Simulation summary

When a shorted capacitor of polar (Pca21) Hf0.5Zr0.5O2 (001) between Si-ended CoSi2(001) electrodes (8 cation planes thick, ordered alloy, fluorite-type CoSi2 strained to fit the film, abrupt single-domain model, polarization counted from cubic fluorite, with 1/2 O removed and 1/2 N added for each outermost cation at its top interface, polarized toward the top interface, at the interface that the polarization points toward) is calculated with r2SCAN+rVV10 (remark: not checked against measurements; the electrode is strained by up to 5.1%), the Δz_max of the film's O beyond its outermost cations is 0.69 angstrom.
We ran r2SCAN meta-GGA on O-site F neighboring an O vacancy in corundum (alumina) (net spin 0 μB at charge -1 and 1 μB at charge -2) (remark: a lower electronic state was found; the same atoms are lower as another defect; such energies were too low in their lab check) and found that its vertical defect-to-conduction-band transition energy, initial charge -2 is 1.44 eV and its Eem for hole capture at q = -2 (vertical, if radiative) is 5.71 eV.
We ran DD-RSH-CAM + a hydrogenic model with r2SCAN's band mass on Zn at an interstitial site in romarchite (tin monoxide) (remark: an unsure finite-size correction; a lower state may be missing; the host's gap may be too wide; this method missed its lab check) and found that its (2+/1+) CTL above the VBM is 0.52 eV and its (1+/0) CTL above the VBM is 0.55 eV.
When Si-site Pt in zinc-blende Si0.5Ge0.5 [F-43m, #216] (an ordered alloy, charge +1, spin 1/2, about C3v symmetry, nucleus: Si with 4 Ge at 2.40 Å, 7.92 Å from the atom with the most spin, mean of 3 alike) is calculated with PBEsol on HSE06 geometries (remark: sensitive to the k-mesh), the atomic spin population (Voronoi partitioning) is 0.010 electrons.
We ran GGA-PBEsol on C atoms dispersed at random in the lattice interstices of cobalt aluminide [Pm-3m, #221] (2.8 per 100 lattice sites, begun with parallel moments) and found that its r.m.s. atomic displacement √⟨u²⟩ relative to the lattice sites is 0.09 angstrom, its largest principal lattice strain in any cell vs. the perfect crystal at the same volume (±2 points) is 0.8 %, its average number of Al neighbors per interstitial atom is 4 and its average number of Co neighbors per interstitial atom is 2.
When the aqueous conversion of [Mg(C10H12N2O8)(H2O)]²⁻ (distorted octahedral, singlet, ligand bound by 2 amine N and 3 carboxyl O) to [Mg(C10H12N2O8)]²⁻ (octahedral, singlet, ligand bound by 2 amine N and 4 carboxyl O) (balanced by liquid water; ligand, in any protonation state: ethylenediaminetetraacetate) is calculated with r2SCAN-D4/SMD//B3LYP-D4 with no outer waters (remark: not checked against measurements), the standard Gibbs free energy change at 25 °C is -9.0 kJ mol⁻¹.
When the reaction hfac* → CHC(CF3)O* + CF3CO* on Ir(100) (hfac: hexafluoroacetylacetonate) is calculated with optB88-vdW//rev-vdW-DF2 (remark: the same calculation in rev-vdW-DF2 missed its lab check), the activation energy (Ea) relative to the adsorbed reactant state is 0.59 eV.
When adsorbed CH3Br on the Al-terminated ZrAl3(110) slab in the D0₂₃ structure is calculated with rev-vdW-DF2 (remark: this method missed its lab check), the energy of adsorption (negative = exothermic) is -0.43 eV and the E_form (ref. CH4(g), HBr(g), H2(g)) is 0.33 eV.
When Zr-doped α-Ga2O3 (R-3c) with 3.12% of the Ga sites substituted (1.3×10²¹ cm⁻³) (periodic array of neutral dopants, at the undoped r2SCAN lattice, no spin-orbit coupling) is calculated with LAK on r2SCAN geometries (remark: the same calculation in HSE06 missed its lab check), the computed band gap change of the undoped host at the same electron concentration in a jellium background is -0.014 eV, the optical effective mass of the undoped host with the same number of electrons added in a jellium background is 0.438 m0 and the intraband plasma frequency of the pure host at equal electron doping with a homogeneous neutralizing background is 2.02 eV.
We ran r2SCAN+rVV10 on Pb-doped BaTiO3 perovskite (2 Pb replacing Ba per 8 f.u.) (one quasi-random cell, stress-free, space group Cm, pseudocubic axes a ≤ b ≤ c) (remark: not checked against measurements) and found that its lattice parameter along the a axis is 3.962 angstrom, its cell length b is 3.962 angstrom, its c lattice parameter is 4.057 angstrom, its cell volume per formula unit is 63.69 Å3, its mean angle subtended at a shared anion by adjacent octahedral cations is 171.6 deg and its largest cell-angle deviation Δθ_max from 90° is 0.2 deg.
When the etch step (*O)2Si(CH3)2 + HF(g) + NH3(g) → (*O)SiF(CH3)2 + *OH + NH3(g) (HF breaking the Si-O back bond, with NH3 as the proton's relay) on amorphous SiO2 with 4.1 Si-CH3 per nm² (at the Si that starts bonded to O at 1.64, O at 1.65, C at 1.84 and C at 1.85 Å, whose 1.64 Å bond breaks, 1.45 nm² cell) is calculated with rev-vdW-DF2//r2SCAN+rVV10 (remark: not checked against measurements; one patch of a glass that a learned potential made; one site of one small amorphous model), the ΔE_ads of the co-adsorbed reactant pair (negative if favorable) is -1.20 eV and the reaction energy from separated reactants to separated products at the most favorable site found is -1.27 eV.
When O-site Cl neighboring Zr-site Hf in monoclinic zirconia (charge 0, spin 1/2, on the O site with 3 Zr at a mean 2.09 Å, about C1 symmetry, nucleus: Zr with 7 O at 2.06 to 2.30 Å, 3.3 Å from the atom with the most spin) is calculated with HSE06 hybrid DFT (remark: hardly checked against measurements for such a metal; much of the isotropic part may be the PAW potential's error; the isotropic part is numerically unsure by about 3 MHz; the orbital term is left out, and may be large; the isotropic part lacks core polarization), the ⁹¹Zr principal hyperfine coupling constant of smallest magnitude is 3.16 MHz, the intermediate-magnitude principal value of the ⁹¹Zr hyperfine tensor is 4.73 MHz and the largest-magnitude principal value of the ⁹¹Zr hyperfine tensor is 5.64 MHz.
We ran PBEsol on r2SCAN geometries on Ti-site W in titanium monosilicide [Pnma, #62] (remark: not checked against measurements) and found that its solution energy of W relative to bulk W and bulk Ti is 1.45 eV.
When the reaction OH* → H* + O* on Si/Ti-terminated C54-TiSi2(131) (axes a < b < c) is calculated with RPBE//rev-vdW-DF2 (remark: not checked against measurements), the reaction energy E_rxn, non-interacting separate adsorbates is -0.41 eV.
When gaseous Rh(Me-amd)(cod) (name: (1,5-cyclooctadiene)(N,N'-dimethylacetamidinato)rhodium) is calculated with binary-encounter-Bethe (BEB) theory on G0W0 levels//ωB97X-D3(BJ) (remark: not checked against measurements), the total cross section for ionization by electron impact at 50 eV is 44.9 Å², the total cross section for ionization by electron impact at 70 eV is 47.0 Å², the total cross section for ionization by electron impact at 100 eV is 45.5 Å², the total cross section for ionization by electron impact at 200 eV is 35.9 Å², the total cross section for ionization by electron impact at 500 eV is 21.0 Å² and the total cross section for ionization by electron impact at 1000 eV is 12.7 Å².
We ran RPBE on rescaled r2SCAN geometries on a free-standing 1.18 nm thick (111) film of Mo [Im-3m] (13 atomic layers, with 5.8 H atoms/nm² adsorbed in an ordered layer on the top face) and found that its N(EF) per atom of the conductor is 0.751 states/(eV atom).
When the reaction NiCp(NO)* → Ni(NO)* + (Cp)* on Ni/Si-terminated NiSi(111) precovered with 5.2 CH3 per nm² (1.16 nm² cell) is calculated with harmonic transition-state theory on rev-vdW-DF2 (remark: this method missed its lab check on clean surfaces' barriers; the layer rearranges into a higher form than its reference, and a lower one may exist; an adsorbed state may be short-lived; a lower path may have been missed; may be too fast, as any rise to the separated fragments isn't counted), the 200 °C forward rate constant, log10(k/s⁻¹) is -4.9, the 300 °C forward rate constant, log10(k/s⁻¹) is -1.5 and the 400 °C forward rate constant, log10(k/s⁻¹) is 0.8.
We ran r2SCAN meta-GGA on ZrN [Fm-3m] (in shear on (110) along [1-10], other stresses relaxed) and found that its length of the most stretched Zr–N bond at 0% shear strain is 2.293 angstrom, its length of the most stretched Zr–N bond at 1.4% shear strain is 2.310 angstrom, its length of the most stretched Zr–N bond at 3.5% shear strain is 2.336 angstrom, its length of the most stretched Zr–N bond at 7% shear strain is 2.384 angstrom and its length of the most stretched Zr–N bond at 10.5% shear strain is 2.438 angstrom.
When an In atom (bonded to 5 O; 3.72 Å from the defect) at an O vacancy holding one H (charge +1; as H on metal; the missing O was bonded to 3 In and 1 Ga; nearest metals Ga at 1.7 Å, In at 2.4 Å, In at 2.4 Å, In at 2.8 Å and Zn at 3.5 Å) in a-InGaZnO (In:Ga:Zn = 5:1:6) is calculated with LAK on r2SCAN geometries (remark: such values missed their lab check, which had only other elements; a learned potential made the glass), the indium-115 quadrupolar coupling C_Q is -157 MHz.
When Cu(acac)2 adsorbed on Al-terminated θ-CuAl2(001) precovered with 5.5 C2H5 per nm² (1.83 nm² cell, acac: acetylacetonate) is calculated with RPBE//rev-vdW-DF2 (remark: the same calculation in rev-vdW-DF2 missed its lab check on clean surfaces; the surface itself rearranges; the layer rearranges into a higher form than its reference, and a lower one may exist; an adsorbed state may be short-lived; it may split as it lands; the clean surface was searched harder than the layer), the change in adsorption energy relative to the clean surface (positive = weaker binding) is 6.06 eV.
When a-InGaZnO (In:Ga:Zn = 1:3:2) (defect-free, quenched sample 6) is calculated with LAK ΔSCF on r2SCAN geometries (remark: such values missed their lab check; a learned potential made the glass), the mean O 1s − In 3d core-level binding energy difference minus that of crystalline In2O3 is 0.36 eV, the shift in mean XPS binding energy difference (O 1s − Ga 2p), referenced to crystalline β-phase Ga2O3 is -0.11 eV and the mean O 1s − Zn 2p core-level binding energy difference minus that of crystalline ZnO is -0.19 eV.
When the etch step *Al + *OH + HCl(g) → *Al-Cl + H2O(g) (HCl turning OH into H2O) on AlN(0001), with OH on three in four of the top Al atoms and H2O on the rest (1.00 nm² cell) is calculated with r2SCAN+rVV10 (remark: other bonds change too; the polar slab has an unscreened field; the saddle covers only a later part of the step; the saddle may be that of another motion; the surface is metastable, as it has a lower form), the change Δp in the outward component of the cell's electric dipole moment from the starting surface to the activated complex is -0.35 e Å.
We ran r2SCAN-D4/SMD//B3LYP-D4 on the formation of In(OH)2(NH2)(H2O) and InCl3(H2O) from HCl and In(OH)2(NHInCl2(H2O))(H2O) in aqueous solution (undissociated molecules at 1 mol/L in pure water, no explicit solvent) (remark: checked against only a few measurements) and found that its Gibbs free energy of reaction at 25 °C is -68.8 kJ mol⁻¹.
We ran r2SCAN-D4/SMD//B3LYP-D4 with no outer waters on the reaction [Rh(H2O)6]³⁺ + C6H4N3⁻ ⇌ [Rh(C6H5N3)(OH)(H2O)4]²⁺ + H2O in aqueous solution (ligand, in any protonation state: benzotriazole) (remark: the same calculation in ωB97M-V/SMD missed its lab check; the method's mean absolute error on like measurements is 10.1 log units) and found that its log10 of the stability constant at 25 °C is 25.8.